{"formula": "solid Fe(C6H8P)(C5H5) (C6H8P has SMILES PCc1cc[cH-]c1)", "case": "molecular crystal, space group P21/c, 4 formula units per primitive cell", "xc": "PBE0-D4//rev-vdW-DF2", "remark": "the same calculation in rev-vdW-DF2 missed its lab check on differences between like compounds; melting and decomposition are ignored; this method overstates metal-organics' vapor pressures, on average over tenfold", "log10 of the vapor pressure in Pa (25 °C)": 0.9, "log10 of the vapor pressure in Pa (75 °C)": 3.0, "log10 of the vapor pressure in Pa (125 °C)": 4.5, "sublimation temperature at a vapor pressure of 1 Torr [K]": 326}
{"formula": "HfO2(001) (monoclinic, hydroxylated, bridging OH at 7.6 nm⁻²)", "case": "Ta atom (in C12H29N3Ta; bonded to 3 N, and to 3 O of the surface) of the adsorbed product of the step O-H* + Ta(NtBu)(NEt2)3 → O-Ta(NtBu)(NEt2)2* + HNEt2, coverage 0.95 per nm²", "xc": "HSE06 ΔSCF on r2SCAN+rVV10 geometries", "remark": "its lab check passed, but had no case like this; its calibration, in a metal, may not carry over; the product may have lower forms; less sure for a transition metal in a compound", "core-level Ta 4f7/2 binding energy (from the vacuum level of the adsorbate-free surface, calibrated to one measured line) [eV]": 29.20}
{"formula": "rutile TiO2", "case": "Mo substitutional on Ti, net spin 2 μB at charge 0 and 3 μB at charge -1, in a metastable form at charge 0", "xc": "HISS", "remark": "the carrier changes its orbital on the way; depends on the cell's size; the host also self-traps holes; such barriers missed their lab check, and real ones can be far lower", "Marcus capture barrier (hole capture at charge -1) [eV]": 1.60}
{"formula": "RP-type layered perovskite Sr4Hf3O10", "case": "(001) film at +2% biaxial strain, space group P21/c, the ideal Ruddlesden-Popper cell's axes a ≤ b, single domain at 0 K and fixed strain", "xc": "DFT (PBEsol)", "remark": "not checked against measurements; the Ruddlesden-Popper cell can't hold tilts that may lower it", "permittivity between fields of ±1 MV/cm (normal to the film)": 18.9, "polarization induced by 1 MV/cm (normal to the film) [μC/cm²]": 1.58, "energy density stored at 1 MV/cm (normal to the film) [J/cm³]": 0.79}
{"formula": "4H-SiC", "sg": "P6_3mc", "case": "Ga substitutional on Si neighboring an O substitutional on C, 4H polytype, charge 0, spin 1/2, on the hexagonal site of Si and the quasi-cubic site of C, about C1 symmetry, nucleus: Si with 4 C at 1.84 to 1.89 Å, 3.15 Å from the atom with the most spin", "xc": "DD-PBE0 on HSE06 geometries", "remark": "the isotropic part lacks core polarization", "isotropic ²⁹Si hyperfine coupling a [MHz]": -78.6, "axial ²⁹Si hyperfine coupling b (A∥ = a + 2b) [MHz]": -1.53}
{"formula": "amorphous SiO2 with 4.1 OH per nm²", "case": "reaction O-H* + O-Sn(iPr)(NMe2)2* → (O)2Sn(iPr)(NMe2)* + HNMe2 (later ligand exchange; following O-H* + Sn(iPr)(NMe2)3 → O-Sn(iPr)(NMe2)2* + HNMe2; the grafted Sn is bonded to one O of the surface), 1.45 nm² cell", "xc": "RPBE//r2SCAN+rVV10", "remark": "not checked against measurements; one patch of a glass that a learned potential made", "reaction energy (to the separated products, at the best site found) [eV]": -0.25}
{"formula": "CH3C(O)CHC(CH2)O adsorbed on Si-terminated IrSi(011) (b < a < c) precovered with 15.3 Si nm⁻²", "case": "1.57 nm² cell", "xc": "rev-vdW-DF2", "remark": "the surface itself rearranges; an adsorbed state may be short-lived; the layer is metastable", "net Bader charge on the adsorbate [e]": -2.77, "work function change on adsorption [eV]": -0.25, "highest harmonic wavenumber of the adsorbate [cm-1]": 3056}
{"formula": "bare (-111) surface of monoclinic ZrO2", "case": "C atom (bonded to 2 C and F) of intact adsorbed hexafluorobutadiene, coverage 0.75 per nm²", "xc": "r2SCAN+rVV10", "remark": "at best metastable, as a reacted form is lower", "shortest bond length C-C [Å]": 1.33, "longest bond length C-C [Å]": 1.43, "bond length C-F [Å]": 1.41, "height above the adsorbate-free surface's top heavy atom [Å]": 1.7}
{"formula": "amorphous gallium-zinc oxide (1:1 Ga:Zn)", "case": "Ga atom (bonded to 5 O; to 4 O without the defect; 3.79 Å from the defect) at interstitial H (charge -1; as H on metal; nearest metals Ga at 1.5 Å, Zn at 2.1 Å, Ga at 2.7 Å, Zn at 2.9 Å and Ga at 3.1 Å)", "xc": "LAK on r2SCAN geometries", "remark": "such values missed their lab check; a learned potential made the glass; usually not the lowest form at this charge", "quadrupole coupling C_Q of ⁷¹Ga [MHz]": -6.2}
{"formula": "α-quartz GeO2", "case": "Al substitutional on Ge neighboring an Y substitutional on Ge, charge 0, atom: Y with 7 O at 2.05 to 2.64 Å, part of the defect", "xc": "HSE06 ΔSCF on r2SCAN geometries", "remark": "such values missed their lab check, which had only other elements", "core-level Y 3d binding-energy shift (relative to Y on Ge's site at charge -1) [eV]": 1.54}
{"formula": "Al8SbAs7", "sg": "F-43m", "case": "Co on Al's site, an ordered alloy, on the 16e site with 3 As + 1 Sb neighbours at a mean 2.49 Å", "xc": "r2SCAN meta-GGA", "unpaired electrons (charge 0)": 2, "unpaired electrons (charge -1)": 3, "local moment on the Co atom (charge 0, in its PAW sphere) [μB]": 1.91, "local moment on the Co atom (charge -1, in its PAW sphere) [μB]": 2.22}
{"formula": "gaseous Mn(CO)2", "case": "name: dicarbonylmanganese", "xc": "G0W0@ωB97X-D3(BJ)//ωB97X-D3(BJ)", "remark": "not checked against measurements", "binding energy of occupied level 1 (counted from the highest, with levels of like energy grouped) [eV]": 6.4, "binding energy of occupied level 2 (counted from the highest, with levels of like energy grouped) [eV]": 7.9, "binding energy of occupied level 3 (counted from the highest, with levels of like energy grouped) [eV]": 8.3, "binding energy of occupied level 4 (counted from the highest, with levels of like energy grouped) [eV]": 9.0, "binding energy of occupied level 5 (counted from the highest, with levels of like energy grouped) [eV]": 13.9, "binding energy of occupied level 6 (counted from the highest, with levels of like energy grouped) [eV]": 15.2}
{"formula": "N(CH3)2 on the (001) face of Al/Cu-terminated η2-CuAl in the b < c < a setting", "xc": "r2SCAN+rVV10//rev-vdW-DF2", "remark": "the same calculation in rev-vdW-DF2 missed its lab check", "formation energy (against CH4(g), NH3(g) and H2(g)) [eV]": 0.99}
{"formula": "atomic Si adsorbed on Si-terminated TaSi2(10-12) precovered with 7.9 Si per nm²", "case": "1.53 nm² cell", "xc": "RPBE//rev-vdW-DF2", "remark": "the same calculation in rev-vdW-DF2 missed its lab check on clean surfaces", "formation energy (against SiH4(g) and H2(g)) [eV]": 0.25, "change in adsorption energy from the clean surface (positive if weaker) [eV]": 0.40}
{"formula": "Si52N56H16 supercell representing Si-rich amorphous SiN:H with 13 at% H", "case": "reaction Si-H + NH3 → Si-NH2 + H2 of one molecule with one Si-H bond, at one 1.48 Å bond picked as typical, with the attacked Si bonded to H at 1.48, N at 1.75, N at 1.77 and Si at 2.41 Å, and the leaving H to 1 Si", "xc": "r2SCAN+rVV10", "remark": "barely checked against measurements; the glass is a bond-switching model; probably about 0.2 eV too low, to judge by coupled cluster on molecules", "transition-state energy (relative to the free gas and the empty glass) [eV]": 1.49}
{"formula": "perovskite-phase CaTiO3 with 2 erbium substituted for titanium and 1 oxygen vacancy for every 8 formula units", "case": "lowest arrangement found, stress-free, space group P1", "xc": "r2SCAN+rVV10", "remark": "not checked against measurements", "largest displacement of O from its ideal site [Å]": 0.91}
{"formula": "Al(CH3CH(CH2)CH3)(Cp)(ads) → Al(Cp)(ads) + CH3CH(CH2)CH3(ads) on Ni2Al3(10-11) (Al termination)", "xc": "optB88-vdW//rev-vdW-DF2", "remark": "the same calculation in rev-vdW-DF2 missed its lab check", "activation barrier from the adsorbed reactant [eV]": 0.55}
{"formula": "cubic ScAl3", "sg": "Pm-3m", "case": "substitutional W on the Sc sublattice at an anti-phase boundary on (111), with a shift of 1/2[1-10], relative to its site in the bulk", "xc": "PBEsol on rescaled r2SCAN geometries (VASP)", "remark": "not checked against measurements; the reference site may not be converged", "site energy (1.2 Å from the fault's middle, beside 11 Al and 1 Sc) [eV]": -0.829, "site energy (3.5 Å from the fault's middle, beside 12 Al) [eV]": -0.181}
{"formula": "formation of Hacac* and Ir(acac)* from Ir(acac)2* and H* on Ir(211)", "case": "Hacac: acetylacetone (enol), acac: acetylacetonate", "xc": "rev-vdW-DF2", "remark": "the saddle is only one stage's, and another may be higher; the barrier may be far too high, as the path may not begin at the reactant's lowest pose; DFT didn't follow the whole path", "Ir-O distance in the transition state (breaking bond) [Å]": 2.27, "O-H distance in the transition state (forming bond) [Å]": 1.34, "magnitude of the transition state's imaginary frequency (rigid slab) [cm-1]": 1444, "net Bader charge on the adsorbate in the transition state [e]": -0.29, "zero-point correction to the forward barrier [eV]": -0.06}
{"formula": "hexagonal MoC", "sg": "P-6m2", "case": "La diffusing by the vacancy mechanism, on Mo's site, paired with a vacancy of Mo, rich limits set by the pure elements or spontaneous vacancies, ignoring other compounds", "xc": "optB86b-vdW on r2SCAN geometries", "remark": "the same calculation in r2SCAN missed its lab check; diffusion in real samples may be far faster", "activation energy of diffusion with equilibrium vacancies (Mo-rich) [eV]": 7.74, "activation energy of diffusion with equilibrium vacancies (C-rich) [eV]": 7.29}
{"formula": "wurtzite-type GaN with iron substituted on 4.17% of the cation sites", "case": "stress-free, one quasi-random Ga46Fe2N48 cell", "xc": "r2SCAN+rVV10", "mean Born effective charge of Ga (perpendicular to c) [e]": 2.65, "mean Born effective charge of Ga (along c) [e]": 2.78, "mean Born effective charge of Fe (perpendicular to c) [e]": 2.24, "mean Born effective charge of Fe (along c) [e]": 2.46, "mean Born effective charge of N (perpendicular to c) [e]": -2.63, "mean Born effective charge of N (along c) [e]": -2.77}
{"formula": "CpH* on RuAl(110) (Al/Ru termination)", "xc": "detailed balance with unit sticking on optB88-vdW//rev-vdW-DF2", "remark": "the same calculation in rev-vdW-DF2 missed its lab check on binding energies", "log10 of the desorption rate constant in s⁻¹ (200 °C)": -2.2, "log10 of the desorption rate constant in s⁻¹ (300 °C)": 1.3, "log10 of the desorption rate constant in s⁻¹ (400 °C)": 3.7}
{"formula": "threefold-coordinated Ga atom with one dangling bond and three As neighbours, near the interface between Al2O3 and In0.5Ga0.5As(110)", "case": "1.2 Å into the In0.5Ga0.5As from interface 1, the upper (110) face of In0.5Ga0.5As against Al2O3, total charge 0, reaction: Ga-H + H′2 → Ga-H′ + HH′", "xc": "HSE06 + transition-state theory with a kT/h prefactor", "remark": "one path at one site in one model; not checked against measurements", "log10 of the zero-point-corrected forward rate per second (at 125 °C)": 3.7, "log10 of the zero-point-corrected forward rate per second (at 400 °C)": 7.7, "log10 of the zero-point-corrected reverse rate per second (at 125 °C)": -2.6, "log10 of the zero-point-corrected reverse rate per second (at 400 °C)": 4.0}
{"formula": "OH-covered (0001) face of α-Al2O3 bearing 15.3 bridging OH groups per square nanometre", "case": "ordered monolayer of the silanetriol C11H24O3Si (O-H* + R-Si(OH)3 → O-Si(OH)2R* + H2O, R = undec-10-enyl)", "xc": "r2SCAN+rVV10 on rev-vdW-DF2 geometries", "remark": "not checked against measurements; the silanes aren't cross-linked; a small difference, which magnifies errors", "reaction energy per added molecule (on going from 3.41 to 5.11 per nm², negative if favourable) [eV]": -0.1}
{"formula": "initially bare NiSi(010), in the setting Pnma, whose b is the shortest axis, after adsorbing 10.6 S per nm²", "case": "reaction 1/2 S2(g) → S(surface), 1.13 nm² cell", "xc": "rev-vdW-DF2//r2SCAN+rVV10", "remark": "not checked against measurements; a rebuilt layer, which a real surface needn't reach; the starting surface has a lower form", "mean reaction energy (from zero up to this coverage) [eV]": -1.94, "mean reaction energy (from 7.1 per nm² up to this coverage) [eV]": -1.10}
{"formula": "zinc-blende SiGe", "case": "Sn substitutional on Ge neighboring a H interstitial, an ordered alloy, charge 0, spin 1/2, about C3v symmetry, nucleus: Si with 1 H at 1.56 Å, 3 Ge at 2.39 Å and 1 Sn at 2.85 Å, 2.85 Å from the atom with the most spin", "xc": "DD-PBE0 on HSE06 geometries", "remark": "this charge is never the stable one; sensitive to the k-mesh", "net spin on the atom (in its Voronoi cell) [electrons]": 0.053}
{"formula": "cubic Al", "sg": "Fm-3m", "case": "Mn_Al–Ti_Al defect pair, 108-site supercell, 3.92 Å apart, on lattice sites 3.99 Å apart, sharing 4 host neighbours", "xc": "r2SCAN meta-GGA", "shortest Ti-Al distance [Å]": 2.80, "displacement of Ti off the lattice site [Å]": 0.03}
{"formula": "h-BN", "case": "antisite B on the N sublattice neighboring a Mg substitutional on B, at the measured lattice, charge +2, spin 1/2, about Cs symmetry", "xc": "PBEsol on HSE06 geometries", "net spin on all the B atoms [electrons]": 0.71, "net spin on all the Mg atoms [electrons]": 0.07, "net spin on all the N atoms [electrons]": 0.22}
{"formula": "gaseous MgCl(NiPr2)", "case": "name: chloro(diisopropylamido)magnesium", "xc": "ωB97M-V without VV10//ωB97X-D3(BJ)", "remark": "not checked against measurements", "mean static electronic polarizability [Å³]": 17.9}
{"formula": "gas-phase abstraction Ti(N(CH3)2)2Cl2 + NH2 → Ti(CH3NCH2)(N(CH3)2)Cl2 + NH3", "xc": "ωB97M-V//ωB97X-D3(BJ)", "Eckart tunneling factor at the highest transition state (100 °C)": 2.4, "Eckart tunneling factor at the highest transition state (200 °C)": 1.8, "Eckart tunneling factor at the highest transition state (300 °C)": 1.5, "Eckart tunneling factor at the highest transition state (400 °C)": 1.3}
{"formula": "tetragonal (P42/nmc) phase of Hf0.5Zr0.5O2 doped with Ca on 6.25% of cation sites, with 3.12% of the O sites vacant for charge compensation", "case": "clamped to the polar phase's (111) plane at 0% biaxial strain, in its own lowest orientation, one quasi-random Hf15Zr15Ca2O62 cell", "xc": "HSE06 on r2SCAN+rVV10 geometries", "remark": "not checked against measurements; the tetragonal cell is distorted, and is tetragonal only on average", "calculated band gap (counting any defect levels) [eV]": 5.60}
{"formula": "Ga_Ti in Ti5Si3(0001) (Si/Ti-terminated, site depth 0.2 Å)", "xc": "BEEF-vdW on rescaled rev-vdW-DF2 geometries", "remark": "the same calculation in rev-vdW-DF2 missed its lab check on pure metals", "substitution energy (Ga taken from gaseous GaH3 minus 3/2 H2, Ti returned to solid Ti) [eV]": -1.14, "segregation energy (from the like site 5.1 Å deep, negative if this site is favored) [eV]": -1.56}